DFT results

gallium monoxide(100) (Immm, no. 71), film thickness 9.8 Å by MACE-MPA-0 (machine-learned potential) → surface energy γ 1.00 J m-2
YbCuSb (Cmc21), Bi substituting for Sb, 1 in 8 by r2SCAN meta-GGA → N(E) within ~0.4 eV of EF 0.059 states/eV per atom
Ag3Pt5 (Cm, no. 8), Al_Pt (site 1 of 3), 1 in every 20 substituted by GGA-PBEsol → N(E) within ~0.4 eV of EF 0.693 states/eV per atom
yttrium monosulfide, slab cut parallel to the (001) plane, ~11 Å thick, outermost Y replaced by Mn by HSE12s → largest local spin magnetic moment μ_spin 4.560 μB
MgRh4Sr (F-43m, no. 216), V_Sr^0, 24-atom cell, chemical potentials of the pure elements by HSE06 hybrid DFT (remark: doubtful: it includes the strain energy of another functional's geometry) → E_form 2.49 eV
AsMgPSi(010) (Cc, no. 9), film thickness 16.5 Å by r2SCAN meta-GGA → IP 5.50 eV
RuSn4Zn (I4/mcm, no. 140), Zn_Ru^0, 24-atom cell, chemical potentials of the pure elements by GGA-PBEsol → E_form 2.56 eV
NpSi(001) (Cmcm, no. 63), film thickness 10.2 Å by HSE06 hybrid DFT → N(E) within ~0.2 eV of EF 0.495 states/eV per atom
ReS2Se2W (Cm, no. 8), atomically thin sheet, 1 ML by DFT-LDA → N(E) within ~0.2 eV of EF 0.426 states/eV per atom
BrCl5Cs2Os(100) (I4mm, no. 107), film thickness 10.9 Å by GGA-PBEsol → magnetization M 0.22 μB/atom
Ga2LaPdRh (P4/nmm, no. 129) by r²SCAN+SOC → N(E) within ~0.2 eV of EF 0.503 states/eV per atom
gamma-tungsten trioxide, Re_W (site 1 of 2), 1 in every 8 substituted by GGA-PBEsol → unit-cell parameter a 7.537 angstrom, lattice constant b 7.672 angstrom, lattice constant c 10.70 angstrom, average nearest-neighbor distance at the 6-coordinate dopant site 1.874 angstrom, relative change in volume per atom 0.244 %
GeHgI6K2 (R3, no. 146) by HSE06 hybrid DFT → theoretical widest band gap in the vicinity of the Fermi level 2.690 eV, theoretical electronic gap between occupied and empty levels 2.690 eV
FeKO4RbTl (I-4, no. 82) by GGA-PBEsol (remark: not the ground state) → magnetization M 0.62 μB/atom
AlTe2Zr6 (P31m, no. 157), Al_i^0, 27-atom cell, chemical potentials of the pure elements by PET-OMAD-S (machine-learned potential) (remark: doubtful) → E_form 2.89 eV
ZnMoO4 (P2/c), Br substituting for O (2-fold site), 1 in 16 by HSE06 hybrid DFT → unit-cell parameter a 4.859 angstrom, lattice constant b 7.976 angstrom, lattice constant c 4.809 angstrom, mean separation between the doped site and its nearest neighbour (NN) 2.408 angstrom, relative change in volume per atom 40.46 %
Pt3Pd3Zn (P63/m) by r2SCAN meta-GGA → unit-cell parameter a 7.251 angstrom, lattice constant c 4.590 angstrom
MgN5Ti4(010) (Immm, no. 71), film thickness 6.3 Å by r²SCAN+rVV10 → surface energy γ 1.64 J m-2
Ag2Al(100) (P4/nmm, no. 129), film thickness 10.0 Å by AM05 (remark: doubtful: it includes the strain energy of another functional's geometry) → surface energy γ 1.24 J m-2
orthorhombic barium metasilicate(001), film thickness 12.4 Å by HSE06 hybrid DFT → IP 5.92 eV
Cl6CsKNaU (F-43m, no. 216) by PET-OMat-S+D3(BJ) (machine-learned potential) → V/N 31.8 Å³/atom
Mo4Ti(0001) (R-3m, no. 166), film thickness 4.5 Å by optB86b-vdW → work function Φ 3.92 eV
Rb2PBr5 (I4mm) by PET-OMat-S (machine-learned potential) (remark: without LO-TO splitting) → highest phonon wavenumber at q = 0 (without LO–TO splitting) 365 cm⁻¹
As3Ca2Fe2PRh2 (C2, no. 5) by r2SCAN meta-GGA (remark: doubtful: it relaxed to a cell whose proportions differ from the given one's by over 8%) → V/N 17.3 Å³/atom